Formula  Space group  Theory  ΔHf [eV/atom]
YNbON2  #26  r2SCAN meta-GGA  -2.10
Lu2ZnO4  #227  r2SCAN meta-GGA  -3.08
A15 Mo3Al  #223  r2SCAN meta-GGA  -0.26
La4GeSb2Se  #10  r2SCAN+rVV10  -1.58
CaMg2MnS4  I4/mmm  r2SCAN meta-GGA  -1.67
YTiSbO6  #149  r2SCAN meta-GGA  -2.84
Hf2ZnAl3  R-3m  r2SCAN meta-GGA  -0.50
Ba2InV3O11  #14  r2SCAN meta-GGA  -2.76
Tl4Pd3Cl10  #122  r2SCAN+rVV10  -0.98
CuMgF4  #140  r2SCAN+U  -2.79
Mg3Zn3Al8  #71  r2SCAN meta-GGA  0.04
Mo2Fe3Ni  P63/mmc  r2SCAN meta-GGA  0.11
Y4W2Ge3C3  #15  r2SCAN meta-GGA  -0.56
FeAs3O9  #9  r2SCAN+U  -1.40
CaPd4Al8  #139  r2SCAN meta-GGA  -0.70
CaLa2Sc2In5  #127  r2SCAN meta-GGA  -0.50